am-InGaZnO4, Zn atom (neighbours O at 1.95, 1.99, 1.99 and 2.22 Å; nearest metal Ga at 3.03 Å; 2.03 Å from the defect) at an O vacancy (charge +1; the missing O was bonded to 1 In, 1 Ga and 2 Zn; nearest metals Ga at 1.9 Å, Zn at 2.0 Å, In at 2.5 Å, Zn at 2.6 Å and Zn at 3.3 Å) by HSE06 on r2SCAN geometries (remark: a learned potential made the glass; it may ionize in a larger cell; this form is never the stable one in HSE06) => site-projected s spin magnetisation (PAW sphere) 0.017 electrons, p-projected spin density integrated over the atomic PAW sphere 0.016 electrons, d-orbital spin population in the atom's PAW sphere 0.007 electrons